First-principles data

| compound | space group | theory | remark | ΔE_f [eV per atom] |
|---|---|---|---|---|
| HfMoSi | Fmmm | vdW-DF3-opt2 | - | -0.48 |
| BaCuAl2 | R-3m | AM05 | - | -0.16 |
| Pb3Mg2S5 | R-3m | PET-OMAD-S (machine-learned potential) | - | -0.88 |
| CsKSbF6 | P3m1 | PBEsol | - | -2.53 |
| AgCuZnSiTeSe3 | P1 | HSE06 | - | -0.45 |
| Ba2CuTeO6 | I4/mmm | PBEsol | - | -1.85 |
| ZrCu2Sn | Fm-3m | RPA@r2SCAN | - | -0.23 |
| ZrVAs2 | P63mc | r²SCAN | not the ground state | -0.95 |
| BaCoSO | P21/m | r²SCAN | - | -1.83 |
| LiCaScF6 | P-6 | RPA@r2SCAN | - | -3.88 |
| SrY2O4 | Fd-3m | LDA | doubtful: it includes the strain energy of another functional's geometry | -3.71 |
| Ba4Te3S | Pm-3m | PET-OMAD-S+D3(BJ) (machine-learned potential) | - | -1.82 |